Computed values

RuPtAl2 (P4/mmm) by LDA -> lowest optical phonon frequency at Γ (imaginary shown as negative) 134.4 cm⁻¹, R at 589 nm 50.74 %, n(589 nm) 3.249, optical extinction coefficient at a wavelength of 589 nm 2.886, n(193 nm) 2.321, optical extinction coefficient at a wavelength of 193 nm 1.714
Hg₇S₅SeTe (R3m) by PET-OMat-S (machine-learned potential) -> formation energy per atom -0.12 eV atom⁻¹
C₈H₆Te₂ (P2₁/c), at 2 GPa by HSE06+D3 -> atomic volume 12.1 Å³/atom
NiAg₃ (P4/nmm) by PBEsol (remark: doubtful: the differences between the cells may be largely numerical noise or rounding) -> E_MAE (easy axis > 0) -0.005 meV per atom, K_u -0.058 MJ/m³
Ti₅Se₄ (I4/m), at 2.5 GPa by HSE12 -> DOS near E_F (about ±0.2 eV) 0.472 states/eV per atom
Ca₂MgAsN (P4/mmm) by SevenNet-l3i5 (machine-learned potential) -> C44 45.63 GPa, ν_VRH 0.210, v_L (polycrystal) 5.889 km/s, transverse elastic wave velocity in the polycrystal 3.568 km/s, θ_D from elastic constants 437.2 K
C₆H₁₀S₂ (P2₁/c) by LDA -> computed VBM–CBM gap 3.30 eV
YSc₂GaN₄ (P1), Cm order with 54% unlike pairs by TM -> computed VBM–CBM gap 0.69 eV